## tetragonal InKRb₂F₆
r²SCAN results
heat of formation: -2.99 eV/atom

## LaOBr₃ [P2₁]
r²SCAN+rVV10 with independent particles and HSE06's gap results
ε∞ (IPA): 5.00
Abbe number: 8.2
spread in the absorption edge across light polarizations: 0.42 eV
theoretical maximum solar cell efficiency for a film 500 nm thick: 3.0 %
α(589 nm): 0.00 per μm